| Formula | Space group | System | Method | Remark | Result |
|---|---|---|---|---|---|
| YAG (Y3Al5O12) | Ia-3d | Ag on Y's site | DD-RSH-CAM | less sure for a partly filled d or f shell; the carriers may be the host's own; a charge may not be stable; the host's gap may be too wide | (+1/+2) level relative to the valence band maximum 1.66 eV; (+1/+2) level's depth below the conduction band minimum 6.42 eV |
| MgZnO2 | Pmc21 | interstitial Cu, an ordered alloy | r2SCAN with HSE06 band edges | a lower state may be missing; less sure for a partly filled d or f shell; an unsure finite-size correction; the host's gap may be too narrow | (+1/+2) level relative to the valence band maximum 0.87 eV; (+1/+2) level's depth below the conduction band minimum 3.00 eV |
| HfZrO4 | Pc | zirconium–oxygen divacancy (Vac(Zr)–Vac(O)), on the O site with 1 Hf + 2 Zr neighbours at a mean 2.11 Å, net spin 1 μB at charge +1 and 0 μB at charge 0, in a metastable form at charge +1 | HSE06 | - | (0/+1) level relative to the valence band maximum 0.94 eV; (0/+1) level's depth below the conduction band minimum 4.68 eV |
| luzonite-type Ga3AlAs4 | - | W atom occupying an Al lattice site (W(Al)), an ordered alloy | DD-RSH-CAM | spin-orbit coupling matters here, and is left out; less sure for a partly filled d or f shell | (0/+1) level relative to the valence band maximum 1.09 eV; (0/+1) level's depth below the conduction band minimum 0.80 eV; (-1/0) level relative to the valence band maximum 1.49 eV; (-1/0) level's depth below the conduction band minimum 0.41 eV |